gas-phase reaction AgCl(C2Me2) → AgCl + butyne, C2Me2: 2-butyne, butyne: 2-butyne by PBE0-D3(BJ) -> d(Ag-C) to the leaving ligand in the reactant 2.257 Å, total WMBO to the leaving ligand 0.39, Bader fragment charge of the leaving ligand before dissociation 0.15 e, vertical electronic dissociation energy (unrelaxed fragments) 133 kJ/mol